Computed values

Q: What does HSE06 hybrid DFT give for the Na_Al defect in wurtzite aluminum nitride in No. 186 (charge 0, spin 1, about Cs symmetry, nucleus: N with 3 Al at 1.82 to 1.84 Å and 1 Na at 2.20 Å, 3.55 Å from the atom with the most spin)?
A: The ¹⁴N isotropic hyperfine coupling constant is 1.53 MHz, the nitrogen-14 anisotropic hyperfine parameter (A∥ − a)/2 is 1.61 MHz, the ¹⁴N nuclear quadrupole coupling constant is -0.35 MHz, the η is 0.31, the ∫(ρ↑ − ρ↓) dV over the atom's Voronoi cell is 0.066 electrons and the s-projected spin magnetization within the atom's PAW sphere is 0.002 electrons.